First-principles data

Zr₈W (I4/mmm) by DFT-PBEsol => electronic density of states near the Fermi level (within about 0.2 eV) 1.526 states/eV per atom
S (I4/mmm), at 1 GPa by DFT (LDA) => electronic density of states near the Fermi level (within about 0.2 eV) 0.319 states/eV per atom, average vF 8.960 10⁵ m/s
Ta₃Ir₄Ag (P4/mmm) by hybrid DFT (HSE06) => electronic density of states near the Fermi level (within about 0.2 eV) 0.497 states/eV per atom
SnZn3 (Pm-3m), on the lattice of SnNi3 by DFT (r2SCAN) => electronic density of states near the Fermi level (within about 0.2 eV) 0.213 states/eV per atom, average vF 18.15 10⁵ m/s, GH 68.80 GPa, Young's modulus (Voigt–Reuss–Hill average) 191.4 GPa, elastic stiffness c11 457.3 GPa, elastic stiffness c12 212.1 GPa
CrCo₂PdN (P4/mmm), uniaxial strain ε = +2.4% along [001] by DFT (r2SCAN) => electronic density of states near the Fermi level (within about 0.2 eV) 0.701 states/eV per atom, spin polarisation in the vicinity of the Fermi level -4.87 %, highest spin magnetic moment among all atomic sites 2.976 Bohr magnetons
dipalladium silicide (P-62m), uniaxial [11-20] strain of +1.5%, laterally clamped by DFT (r2SCAN) => electronic density of states near the Fermi level (within about 0.2 eV) 0.203 states/eV per atom, energy relative to the unstrained structure 2.342 meV atom⁻¹, longitudinal stress in uniaxial tension (+) or compression (−) 3.444 GPa
Au3Cu3Sn2 (Pmmm) by TM => electronic density of states near the Fermi level (within about 0.2 eV) 0.325 states/eV per atom
Co₃Zn₂Sn (P-3m1), in the Co₃Zn₂Ge lattice by DFT (LDA) => electronic density of states near the Fermi level (within about 0.2 eV) 0.416 states/eV per atom